First-principles data

With r²SCAN, we obtain for O migration along the N-terminated Ir(111)/TiN(111) coincidence interface (16:13 lattice match, 13.9° rotation, strains of 0.8% and 0.8% in TiN) (remark: this method missed its lab check; an idealized interface) an energy of the substitutional O above the most stable state of O there of 0.82 eV.